At the HSE06 level, OsSi in P213 (on the lattice of FeSi) (remark: doubtful: the step to a band edge, which was taken from another method's bands, may not hold here) shows a calculated direct gap E_g,dir of 0.684 eV. Experiment gives unstrained OsSi (cubic FeSi type, P213) a band gap of 0.34 eV (300 K).

At the HSE06@PBE level, Sn3S2Se in C2/m (-2% uniaxial strain along [001]) shows a calculated direct gap E_g,dir of 0.456 eV.

According to PBE0@PBE, Cs2CdSe2O6 in R-3m has a calculated direct gap E_g,dir of 6.162 eV.

At the HSE03 level, Al2LuYO6 in P2_1/c shows a calculated direct gap E_g,dir of 4.286 eV.

At the HSE06@PBE level, ZrO2 in P4_2/nmc (under biaxial strain of +1.2% in the (001) plane) shows a calculated direct gap E_g,dir of 5.965 eV. In the lab, ZrO2 (tetragonal, P42/nmc) shows a smallest direct gap of 5.87 eV (film, nanostructure, 5 nm layers in Al2O3 nanolaminate, Al2O3 absorption subtracted, optical transmission and reflection).

At the HSE06@PBE level, ordered Ba0.5Sr0.5ZrO3 in P4/mmm (under biaxial strain of +1% in the (001) plane) shows a calculated direct gap E_g,dir of 5.356 eV.

At the GW (G₀W₀@PBE) level, LiCuIBr in P3m1 shows a calculated direct gap E_g,dir of 2.834 eV.

According to LDA (VWN), InLiO2 in I4_1/amd has a calculated direct gap E_g,dir of 2.551 eV.